Calculated properties

## hydroxylated wurtzite ZnO(0001), with 5.6 bridging OH per nm², RuO4 adsorbed, 1.08 nm² cell
transition-state theory on optB88-vdW//r2SCAN+rVV10 results
remark: not checked against measurements; includes a rearrangement of the surface; the polar slab has an unscreened field
activation energy of non-dissociative desorption at 250 °C (Arrhenius): 0.96 eV
log10 of the rate coefficient for molecular desorption in s⁻¹ at 150 °C: 5.8
log10 of the rate coefficient for molecular desorption in s⁻¹ at 250 °C: 8.0
log10 of the rate coefficient for molecular desorption in s⁻¹ at 350 °C: 9.5
log10 of the rate coefficient for molecular desorption in s⁻¹ at 450 °C: 10.6

## bare Mo(110), tricarbonyl(cycloheptatriene)molybdenum adsorbed, 1.12 nm² cell
transition-state theory on rev-vdW-DF2//r2SCAN+rVV10 results
remark: this method missed its lab check on desorption; the adsorbed molecule has a nearly broken bond
activation energy of non-dissociative desorption at 250 °C (Arrhenius): 5.48 eV
log10 of the rate coefficient for molecular desorption in s⁻¹ at 150 °C: -44.7
log10 of the rate coefficient for molecular desorption in s⁻¹ at 250 °C: -32.1
log10 of the rate coefficient for molecular desorption in s⁻¹ at 350 °C: -23.7
log10 of the rate coefficient for molecular desorption in s⁻¹ at 450 °C: -17.6

## amorphous Si3N4 with 4.3 NH2 and 4.3 NH per 100 Å² of surface, tricarbonyl(trimethylenemethane)ruthenium adsorbed on a full inhibitor layer of butanal (bound by butanal → C4H8O*; 0.9 per nm²), A = 1.16 nm² per cell
transition-state theory on r2SCAN+rVV10 results
remark: not checked against measurements; one patch of a glass that a learned potential made; the slab has a lower form; with estimated vibrations
activation energy of non-dissociative desorption at 250 °C (Arrhenius): 0.64 eV
base-10 logarithm of the Arrhenius A factor for non-dissociative desorption in s⁻¹ at 250 °C: 17.6
log10 of the rate coefficient for molecular desorption in s⁻¹ at 150 °C: 9.9
log10 of the rate coefficient for molecular desorption in s⁻¹ at 250 °C: 11.4
log10 of the rate coefficient for molecular desorption in s⁻¹ at 350 °C: 12.3

## amorphous HfO2 with 6.7 OH per nm², HfCl4 adsorbed on a full inhibitor layer of hexanethiol (bound by HexSH + OH* → C6H13S* + H2O; 4.2 per nm²), less one molecule per cell,, 1.19 nm² cell
transition-state theory on HSE06-D3(BJ)//r2SCAN+rVV10 results
remark: not checked against measurements; one patch of a glass that a learned potential made; with estimated vibrations
activation energy of non-dissociative desorption at 250 °C (Arrhenius): 2.11 eV
log10 of the rate coefficient for molecular desorption in s⁻¹ at 150 °C: -7.4
log10 of the rate coefficient for molecular desorption in s⁻¹ at 250 °C: -2.6
log10 of the rate coefficient for molecular desorption in s⁻¹ at 350 °C: 0.7

## amorphous SiO2 with 4.1 Si-CH3 per nm², aniline adsorbed, 1.45 nm² cell
transition-state theory on HSE06-D3(BJ)//r2SCAN+rVV10 results
remark: not checked against measurements; one patch of a glass that a learned potential made; the slab may have a lower form
activation energy of non-dissociative desorption at 250 °C (Arrhenius): 0.81 eV
log10 of the rate coefficient for molecular desorption in s⁻¹ at 150 °C: 7.2
log10 of the rate coefficient for molecular desorption in s⁻¹ at 250 °C: 9.1
log10 of the rate coefficient for molecular desorption in s⁻¹ at 350 °C: 10.3
log10 of the rate coefficient for molecular desorption in s⁻¹ at 450 °C: 11.2

## W (110), bare, tetrakis(dimethylamido)hafnium adsorbed on a full inhibitor layer of benzotriazole (bound by benzotriazole → C6H5N3*; 2.0 per nm²), less one molecule per cell,, A = 1.48 nm² per cell
transition-state theory on r2SCAN+rVV10 results
remark: not checked against measurements; with estimated vibrations
activation energy of non-dissociative desorption at 250 °C (Arrhenius): 2.52 eV
base-10 logarithm of the Arrhenius A factor for non-dissociative desorption in s⁻¹ at 250 °C: 23.7
log10 of the rate coefficient for molecular desorption in s⁻¹ at 150 °C: -6.3
log10 of the rate coefficient for molecular desorption in s⁻¹ at 250 °C: -0.6
log10 of the rate coefficient for molecular desorption in s⁻¹ at 350 °C: 3.3

## a-Al2O3 with a surface OH coverage of 7.2 per nm², WF6 adsorbed on a full inhibitor layer of acetic acid (bound by AcOH + OH* → C2H3O2* + H2O; 5.4 per nm²), less one molecule per cell,, A = 1.11 nm² per cell
transition-state theory on optB88-vdW//r2SCAN+rVV10 results
remark: not checked against measurements; one patch of a glass that a learned potential made; the reference layer relaxed to a lower form; the slab has a lower form; with estimated vibrations
activation energy of non-dissociative desorption at 400 °C (Arrhenius): 0.52 eV
log10 of the rate coefficient for molecular desorption in s⁻¹ at 250 °C: 10.5
log10 of the rate coefficient for molecular desorption in s⁻¹ at 400 °C: 11.6
log10 of the rate coefficient for molecular desorption in s⁻¹ at 550 °C: 12.3

## a-TiO2 with a surface OH coverage of 4.1 per nm², methoxo(methyl)bis(methylcyclopentadienyl)hafnium adsorbed, A = 1.46 nm² per cell
transition-state theory on optB88-vdW//r2SCAN+rVV10 results
remark: not checked against measurements; one patch of a glass that a learned potential made
activation energy of non-dissociative desorption at 250 °C (Arrhenius): 1.53 eV
log10 of the rate coefficient for molecular desorption in s⁻¹ at 150 °C: 3.6
log10 of the rate coefficient for molecular desorption in s⁻¹ at 250 °C: 7.1
log10 of the rate coefficient for molecular desorption in s⁻¹ at 350 °C: 9.5
log10 of the rate coefficient for molecular desorption in s⁻¹ at 450 °C: 11.1

## Ru (0001), bare, H2O adsorbed on a full inhibitor layer of butanal (bound by butanal → C4H7O* + ½ H2; 3.8 per nm²), A = 1.57 nm² per cell
transition-state theory on r2SCAN+rVV10 results
remark: this method missed its lab check on layers' densities and losses; includes a rearrangement of the surface
activation energy of non-dissociative desorption at 250 °C (Arrhenius): 0.47 eV
base-10 logarithm of the Arrhenius A factor for non-dissociative desorption in s⁻¹ at 250 °C: 16.8
log10 of the rate coefficient for molecular desorption in s⁻¹ at 150 °C: 11.2
log10 of the rate coefficient for molecular desorption in s⁻¹ at 250 °C: 12.3
log10 of the rate coefficient for molecular desorption in s⁻¹ at 350 °C: 13.0

## Cu2O(100) slab with 5.6 bridge-bonded OH per nm² (native Cu oxide model), tricarbonyl(trimethylenemethane)ruthenium adsorbed on a full inhibitor layer of 3-hexyne (bound by hexyne + H* → C6H11*; 2.8 per nm²), less one molecule per cell,, A = 1.43 nm² per cell
transition-state theory on optB88-vdW//r2SCAN+rVV10 results
remark: not checked against measurements; with estimated vibrations
activation energy of non-dissociative desorption at 250 °C (Arrhenius): 0.90 eV
log10 of the rate coefficient for molecular desorption in s⁻¹ at 150 °C: 6.8
log10 of the rate coefficient for molecular desorption in s⁻¹ at 250 °C: 8.9
log10 of the rate coefficient for molecular desorption in s⁻¹ at 350 °C: 10.3

## bare Cu(111), HfCl4 adsorbed on a full inhibitor layer of 3-hexyne (bound by hexyne → C6H9* + ½ H2; 2.7 per nm²), 1.48 nm² cell
transition-state theory on rev-vdW-DF2//r2SCAN+rVV10 results
remark: not checked against measurements; the inhibitors move aside, over an unknown barrier; with estimated vibrations
activation energy of non-dissociative desorption at 250 °C (Arrhenius): 0.59 eV
log10 of the rate coefficient for molecular desorption in s⁻¹ at 150 °C: 9.8
log10 of the rate coefficient for molecular desorption in s⁻¹ at 250 °C: 11.2
log10 of the rate coefficient for molecular desorption in s⁻¹ at 350 °C: 12.1

## a-InGaZnO4 with a surface OH coverage of 6.9 per nm², tetrakis(dimethylamido)hafnium adsorbed on a full inhibitor layer of (dimethylamino)trimethylsilane (bound by SiMe3(NMe2) + H* → SiC3H9* + C2H7N; 3.4 per nm²), less one molecule per cell,, A = 1.16 nm² per cell
transition-state theory on r2SCAN+rVV10 results
remark: not checked against measurements; one patch of a glass that a learned potential made; the slab has a lower form; with estimated vibrations
activation energy of non-dissociative desorption at 250 °C (Arrhenius): 0.69 eV
base-10 logarithm of the Arrhenius A factor for non-dissociative desorption in s⁻¹ at 250 °C: 19.1
log10 of the rate coefficient for molecular desorption in s⁻¹ at 150 °C: 10.9
log10 of the rate coefficient for molecular desorption in s⁻¹ at 250 °C: 12.5